Within r²SCAN on HSE06 geometries, interstitial Pt in wurtzite GaN (P63mc) (charge +3, spin 1/2, about C1 symmetry, nucleus: Ga with 4 N at 1.89 to 1.99 Å and 1 Ga at 2.73 Å, 3.94 Å from the atom with the most spin) (remark: this charge is never the stable one; the sign means little, as η is near 1) is found to have an e²qQ/h for ⁶⁹Ga of -30.5 MHz.